First-principles data

rev-vdW-DF2 predicts that the CH2NH2 adsorbate on the Si termination of hexagonal MoSi2(10-11) (remark: the surface itself rearranges) has a shortest bond from adsorbate C to surface Si of 1.92 Å, a shortest bond from adsorbate N to surface Mo of 2.33 Å, a C-H bond length within the adsorbate of 1.10 Å, a C-N bond length within the adsorbate of 1.48 Å and a N-H bond length within the adsorbate of 1.03 Å.
rev-vdW-DF2 predicts that ring-C6 adsorbed on Si-terminated C54-TiSi2(111) (ring-C6: a ring of bare carbon atoms) (remark: the surface itself rearranges) has a shortest bond from adsorbate C to surface Si of 1.84 Å, a shortest bond from adsorbate C to surface Ti of 2.21 Å and a longest C-C bond length within the adsorbate of 1.46 Å.
rev-vdW-DF2 gives CHCCHC* on NiSi(010) (Ni/Si termination, cell with b < a < c) (remark: the surface itself rearranges) a shortest bond from adsorbate C to surface Si of 1.85 Å, a shortest bond from adsorbate C to surface Ni of 2.01 Å, a longest C-C bond length within the adsorbate of 1.49 Å and a C-H bond length within the adsorbate of 1.10 Å.
rev-vdW-DF2 predicts that CCC adsorbed on Si-terminated CoSi2(111) (remark: the surface itself rearranges) has a shortest bond from adsorbate C to surface Si of 1.88 Å, a shortest bond from adsorbate C to surface Co of 1.96 Å and a longest C-C bond length within the adsorbate of 1.50 Å.
rev-vdW-DF2 predicts that CH3CHCH3(ads) on NiSi2(111) with Si termination has a shortest bond from adsorbate C to surface Si of 1.93 Å and a C-C bond length within the adsorbate of 1.53 Å.